- amorphous SiO2 with 4.1 OH per nm², reaction [C4H10O2Si]H* + Hf(NMe2)4 → [C4H10O2Si]Hf(NMe2)3* + HNMe2 (Hf(NMe2)4 = tetrakis(dimethylamido)hafnium) at a full inhibitor layer of butyltrihydroxysilane (bound by Si(nBu)(OH)3 + H* → SiC4H11O2* + H2O; 2.8 per nm²), 1.45 nm² cell, gas at 10 Pa: transition-state theory on optB88-vdW//r2SCAN+rVV10 (remark: not checked against measurements; an upper limit; one patch of a glass that a learned potential made; the slab has a lower form; with estimated vibrations) base-10 logarithm of the per-site net rate in s⁻¹ at 150 °C, assuming no competing reactions 4.1, base-10 logarithm of the per-site net rate in s⁻¹ at 250 °C, assuming no competing reactions 4.1, base-10 logarithm of the per-site net rate in s⁻¹ at 350 °C, assuming no competing reactions 4.0